First-principles data

HfZrO4 [Cmmm], Rh on Hf's site by DD-RSH-CAM (remark: less sure for a partly filled d or f shell; an unsure finite-size correction) -> ε(3-/5-) − E<sub>v</sub> 6.10 eV, E<sub>c</sub> − ε(3-/5-) 0.42 eV
rutile titanium dioxide, V<sub>O</sub> defect, net spin 0 μB at charge +2 and 1 μB at charge +1 by DD-r²SCAN + one-dimensional multiphonon theory with HSE06 coupling (remark: depends on the cell's size; from an extrapolated curve; other routes probably dominate; such values missed their lab check badly, and real capture can be far faster) -> electron trapping cross-section at 300 K, direct multiphonon mechanism, trap charge +2 before capture 6.5e-16 cm²
α-cristobalite SiO2(101) with 4.9 single silanols per nm², O atom (in C3H7O2V; bonded to V) of the adsorbed product of the step O-VO(OiPr)2* + H → O-VO(OiPr)* + iPrOH (earlier: VO(OiPr)3 binds at O-H and loses OiPr as iPrOH), coverage 0.61 per nm² by HSE06 ΔSCF on r²SCAN+rVV10 geometries (remark: its lab check passed, but had no case like this; the product may have lower forms) -> O 1s core-level binding energy (CLBE, from the surface's pre-adsorption vacuum level, aligned to one measured peak) 536.22 eV, oxygen 1s core-electron binding energy shift (ΔCEBE) from the same level in the substrate -1.74 eV
pristine GaN(10-10), ordered monolayer of the carboxylic acid C12H24O3 (R-COOH → RCOO* + H*, R = 11-hydroxyundecyl, H* on a surface anion) by r²SCAN+rVV10 on rev-vdW-DF2 geometries (remark: not checked against measurements; a small difference, which magnifies errors) -> reaction energy ΔE<sub>r</sub> per molecule inserted into the monolayer (from 2.43 to 3.04 molecules/nm², negative if downhill) -4.6 eV, reaction energy ΔE<sub>r</sub> per molecule inserted into the monolayer (from 3.04 to 4.06 molecules/nm², negative if downhill) -3.3 eV